Calculated properties

Within DFT-r2SCAN, As_N in indium nitride InN (charge-neutral) is found to have a displacement of As from the lattice site of 0.04 Å.